Computed values

[PET-MAD-S 1.6 (machine-learned potential)] Li5NCl2 (R-3m): average volume per atom = 13.6 Å³ per atom
[GFN1-xTB (tight binding)] B2PAs (P-4m2), +0.75% biaxial strain in the (100) plane: average volume per atom = 12.7 Å³ per atom
[GGA-PBEsol] Al₂In₂N₂PAs (Pmm2): average volume per atom = 17.6 Å³ per atom
[vdW-DF-C09] BaHfS₃ (R3̄c): average volume per atom = 24.1 Å³ per atom